Calculated properties

[r2SCAN on HSE06 geometries] baddeleyite (ZrO2), Mg_Zr–C_O, charge -1, spin 1/2, on the O site with 3 Zr at a mean 2.09 Å, about C1 symmetry, nucleus: Zr with 6 O at 2.05 to 2.29 Å and 1 C at 2.61 Å, 2.61 Å from the atom with the most spin (remark: this charge is never the stable one): ∫(ρ↑ − ρ↓) dV over the atom's Voronoi cell = 0.092 electrons
[LAK on r2SCAN geometries] amorphous 1:3:2 indium-gallium-zinc oxide, O atom (bonded to 2 In and 2 Ga at 1.89 to 2.32 Å), defect-free, melt-quenched sample 6 (remark: such values missed their lab check; a learned potential made the glass): ¹⁷O quadrupolar coupling constant C_Q = -2.87 MHz
[DFT (r2SCAN)] scandium and molybdenum co-doped HfO2, antipolar orthorhombic phase (Pbca), at 6.25% and 3.12% of cation sites, respectively, zero stress, one Hf29Sc2MoO64 special quasirandom structure (SQS) (remark: not checked against measurements): minimum pseudocubic lattice parameter = 4.997 Å, second-longest pseudocubic lattice parameter = 5.058 Å, maximum pseudocubic lattice parameter = 5.221 Å
[hybrid DFT (HSE06)] rutile SnO2 (P42/mnm), Hg on Sn's site, charge -1, spin 1/2, about C2h symmetry, nucleus: Hg with 6 O at 2.14 to 2.31 Å, part of the defect and with the most spin (remark: the isotropic part lacks core polarization): principal ¹⁹⁹Hg hyperfine coupling smallest in magnitude = -1470 MHz, intermediate-magnitude principal value of the ¹⁹⁹Hg hyperfine tensor = -1528 MHz, largest-magnitude principal value of the ¹⁹⁹Hg hyperfine tensor = -2003 MHz
[DD-PBE0 on HSE06 geometries] cubic C (Fd-3m), V_C–O_C, charge state +1, total spin 1/2, point group approx. Cs (remark: may be spin-contaminated): sum of C atomic spin populations = 0.99 electrons, sum of O atomic spin populations = 0.01 electrons
[RPBE on rescaled r2SCAN geometries] Cu (Fm-3m), Ni-F pair (Ni on Cu's site and F on Cu's site), 108-site supercell, 2.09 Å apart, on lattice sites 2.53 Å apart, sharing 4 host neighbours (remark: the same calculation in r2SCAN missed its lab check on indium's pairs in Cu and Ag): E_b (positive if bound) = -0.128 eV
[ωB97M-V/SMD//B3LYP-D4] aqueous cleavage of the Si-O bond of Si(CH3)3-OH (a cluster model of a low-k organosilicate) by OH⁻, associative attack at 1 molar etchant, with 3 more water molecules included explicitly (remark: this method missed its lab check): relative electronic energy of the pre-reactive complex (separated reactants set to zero) = -55.4 kJ mol⁻¹, electronic energy of the first saddle point (Si–O bond formation) measured from the separated reactants = 8.5 kJ mol⁻¹, electronic energy of the adduct intermediate relative to the separated reactants = -0.8 kJ mol⁻¹, ΔE_elec of the Si–O bond-breaking transition state TS2 vs. separated reactants = 6.3 kJ mol⁻¹, ΔE_el(separated reactants → product complex) = -54.6 kJ mol⁻¹
[r2SCAN+rVV10] (CH3)2NH adsorbed on the clean Re(0001) surface, molecularly adsorbed at 0.95 per nm²: Q_Bader(adsorbate), net = 0.06 e, change in work function on adsorption (ΔΦ) = -1.03 eV